Simulation summary

When HI adsorbed on Mo(110) precovered with 1.1 PhMe per nm² (1.75 nm² cell) is calculated with rev-vdW-DF2 (remark: this method missed its lab check on clean surfaces; an adsorbed state may be short-lived; the clean surface's cell may differ in width), the E_ads − E_ads(clean surface), positive if weaker is 0.06 eV.